Simulation summary

Within r2SCAN+rVV10, BeSnSb2 (I-42d, #122) is found to have a field gradient Vzz (Sb) of -30.8 ×10²¹ V/m², a field gradient's asymmetry (Sb) of 0.51, a quadrupole coupling size (Sb) of 404 MHz and a highest NQR line (Sb) of 116 MHz.
Within r2SCAN meta-GGA, Cu2Au4ZnIn (R-3m) is found to have an interband ε2 (0.5 eV) of 75, an interband ε2 (0.75 eV) of 28, an interband ε2 (1 eV) of 10, an interband ε2 (1.25 eV) of 5.2, an interband ε2 (1.5 eV) of 3.1 and an interband ε2 (2 eV) of 3.5.